Formula  Case  Theory  Remark  est. post-escape outward K.E. of SiCl3 (recoil energy 4.707 eV) [eV]  est. post-escape outward K.E. of SiCl3 (recoil energy 4.9 eV) [eV]  est. post-escape outward K.E. of SiCl3 (recoil energy 6.756 eV) [eV]  est. post-escape outward K.E. of SiCl3 (recoil energy 9.315 eV) [eV]  est. post-escape outward K.E. of SiCl3 (recoil energy 11.54 eV) [eV]  est. post-escape outward K.E. of SiCl3 (recoil energy 12.84 eV) [eV]
HCl-modified H-Si(111) (originally one H on each top Si, 2.6 HCl/nm² added)  recoil ejection of Si from the surface, kick along the outward normal to the Si atom and not to its ligands, which has 1 Si-Si and 3 Si-Cl bonds to the surface or its ligands and lies 0.82 Å below the highest atom, 1.15 nm² cell at 0 K  r2SCAN molecular dynamics  not checked against measurements  0.56  0.65  0.22  1.61  1.71  1.01